{"compound": "L12 Ag3In", "system": "neutral In-site vacancy, supercell size: 32 atoms", "method": "LDA", "mean radial shift ⟨Δr⟩ of the defect's first neighbours (negative if inward) [Å]": -0.055, "maximum displacement of a host atom from its unrelaxed position [Å]": 0.055}
{"compound": "GaAl5P6", "space_group": "#6", "system": "neutral P-site vacancy (site 6 of 6), supercell size: 24 atoms", "method": "PBEsol", "mean radial shift ⟨Δr⟩ of the defect's first neighbours (negative if inward) [Å]": -0.156, "maximum displacement of a host atom from its unrelaxed position [Å]": 0.417}
{"compound": "ordered ZnS0.5Se0.5", "space_group": "#160", "system": "neutral S-site vacancy, supercell size: 28 atoms", "method": "r2SCAN", "mean radial shift ⟨Δr⟩ of the defect's first neighbours (negative if inward) [Å]": -0.195, "maximum displacement of a host atom from its unrelaxed position [Å]": 0.695}
{"compound": "Ga3Al3PSb5", "space_group": "#156", "system": "neutral Al-site vacancy (site 2 of 3), supercell size: 36 atoms", "method": "LDA", "mean radial shift ⟨Δr⟩ of the defect's first neighbours (negative if inward) [Å]": -0.400, "maximum displacement of a host atom from its unrelaxed position [Å]": 0.404}